Computed values

DFT (PBEsol) gives MgCrSi (P4/nmm) a rigidity modulus of 53 GPa and a Young's modulus of 134 GPa.
DFT (r2SCAN) gives Zr3DyN2 (No. 164) (remark: 4f moments left out) a net spin moment of 0.00 μB/atom.
DFT (r2SCAN) gives Cu3V5Nb2 (No. 164) a maximum atomic magnetic moment μ_max of 1.52 μ_B, a spontaneous magnetization of 0.01 T and a Fermi-level spin polarization magnitude of 3 %.
r2SCAN+DMFT on the frontier bands at 600 K predicts that Ti2MgO4 (No. 88) has an instantaneous m_loc along one axis (DMFT, frontier bands) of 1 μ_B.
r2SCAN+rVV10 predicts that CdMgNd2Fr2Po6(10-10) (No. 156) (remark: perhaps lowered by a distortion) has a surface energy σ of 0.41 J/m².
DFT (r2SCAN) predicts that GaSc3O4 (No. 14) has a formation energy per atom of -3.20 eV atom⁻¹.
DFT (r2SCAN) gives Y5C (No. 12) a volume of 28.6 Å3/atom.
DFT (r2SCAN) gives MoCr2O7(100) (No. 8) a surface energy σ of 0.37 J/m².
DFT (r2SCAN) gives Hf3ZrCrFeAl6 (Pm) a volumetric mass density of 7.31 g/cm3, an energy above the convex hull of competing phases of 11 meV per atom, a cohesive energy of 4.99 eV atom⁻¹ and a Fermi-level density of states of 0.52 per eV per atom.
DFT (PBEsol) predicts that the (211) surface of Pd2NiIn (Fm-3m) (no spin) has a surface energy σ of 1.61 J/m².
r2SCAN+rVV10 gives Rb4SeS3 (No. 65) a volume of 37.5 Å3/atom.
DFT (r2SCAN) gives KNaTc2O6 (Fm-3m) a maximum atomic magnetic moment μ_max of 0.57 μ_B, a spontaneous magnetization of 0.00 T, a Fermi-level spin polarization magnitude of 0.00 % and a min(E_non-FM) − EFM of -28 meV per magnetic atom.
DFT (r2SCAN) gives PtNi2Fe4 (No. 141) a net spin moment of 1.92 μB/atom.
DFT (r2SCAN) predicts that Cu2MgCaAs2 (No. 11) has a volume of 17.8 Å3/atom.
r2SCAN+rVV10 predicts that NiCuYS4 (No. 2) has a volume of 19.1 Å3/atom.
DFT (r2SCAN) gives boron nitride (No. 194) a formation energy per atom of -1.38 eV atom⁻¹. Experimentally, BN (P63/mmc) has a formation enthalpy of -254.4 kJ/mol, or -1.318 eV/atom (hexagonal, 298 K).
r2SCAN+DMFT at 600 K with J = 1 eV and a fixed double counting gives MnZr6Te2 (No. 189) (j: 1.0, double counting: fixed, bands: r2scan, kelvin: 600) a proportion of states on the magnetic ions at the poorer edge of the DMFT band gap, defined as 0 if the gap is absent or set by a broad band of 0.00 %.
AMSET (on r2SCAN's bands) gives Sr4Sb2Te (I-42d) (light: 638, lifetime: 1, gap: HSE06, bands: semilocal, shift: -0.15) (remark: with an input set by hand) a μe in the photovoltaic cell of 8.4 cm² V⁻¹ s⁻¹ and a μp in the cell of 44.8 cm² V⁻¹ s⁻¹.
AFQMC on the volume (with the RPA's size correction) predicts that MgWN2 (R3m) has an equilibrium volume V0 from auxiliary-field QMC of 9.78 Å3/atom, an auxiliary-field quantum Monte Carlo correction to the volume of 0.0 % and an AFQMC bulk modulus of 253 GPa.
DFT (r2SCAN) gives Bi2LaNa2Cs (No. 59) a formation energy per atom of -0.74 eV atom⁻¹.
DFT (r2SCAN) gives InFeCa (No. 139) (remark: the magnetic order is undecided) a maximum atomic magnetic moment μ_max of 2.96 μ_B, a spontaneous magnetization of 0.44 T, a Fermi-level spin polarization magnitude of 29 % and a min(E_non-FM) − EFM of 0.0 meV per magnetic atom.
r2SCAN+U predicts that IrNi3O5 (No. 63) (remark: the magnetic order is undecided) has a maximum atomic magnetic moment μ_max of 1.59 μ_B, a spontaneous magnetization of 0.00 T, a Fermi-level spin polarization magnitude of 0.00 % and a min(E_non-FM) − EFM of -1 meV per magnetic atom.
DFT (r2SCAN) predicts that ZnCo2Ge (No. 187) has a calculated Eg of 0.00 eV.
r2SCAN+rVV10 predicts that BiCu4O3 (P-1) has a volume of 13.7 Å3/atom.